Computed values

formula	space group	theory	result
orthorhombic CaZnAl	Pnma, #62	r2SCAN	solar absorptivity of a planar surface 39 %; plasmonic figure of merit −ε′/ε″ at 300 nm 0.87; reflectivity at 300 nm 58 %; luminous transmittance in daylight (10 nm film) 20 %
monoclinic CaBeB2O5	C2, #5	r2SCAN	high-frequency dielectric constant 2.86
NaTaS3	Pnma	r2SCAN	calculated direct gap Eg^dir 0.43 eV
hexagonal YZnGe	P63/mmc, #194	r2SCAN	cell volume per atom 20.1 Å³ per atom
Na2Be2O3	C2/m	r2SCAN, of the electrons alone, at long wavelengths	n 1.623; birefringence 0.039
ZrBr4	P21/c	r2SCAN+rVV10	magnetic moment 0.00 Bohr magnetons per atom
monoclinic K2S2O5	P21/m, #11	r2SCAN+rVV10	maximum phonon frequency ω_max at the Gamma point (no NAC) 1180 cm⁻¹; frequency of the most intense Raman mode in the 120–400 cm⁻¹ range 237 cm⁻¹; Raman scattering efficiency of the strongest peak in the 120–400 cm⁻¹ range 183.1 10⁻⁹ per cm and steradian; combined scattering efficiency of all Raman peaks from 120 to 400 cm⁻¹ (longitudinal optical phonons omitted) 257.1 10⁻⁹ per cm and steradian; integrated intensity of the strongest Raman peak between 120 and 400 cm⁻¹ relative to the whole spectrum 39 %
triclinic NiPS4	P-1, #2	r2SCAN	ΔHf -0.30 eV per atom
Li2PbSe2	P-3m1	r2SCAN+rVV10	magnetic moment 0.00 Bohr magnetons per atom
rhombohedral YAsBr6	R3, #146	HSE06+D3	calculated direct gap Eg^dir 4.09 eV; ρ_calc 4.34 g/cm^3; E_hull (compound itself excluded from the hull) 35 meV per atom
orthorhombic strontium iodide (SrI2)	Pbcn, #60	r2SCAN+rVV10	calculated band gap Eg 4.43 eV
BaAg	Pnma	r2SCAN	ΔHf -0.27 eV per atom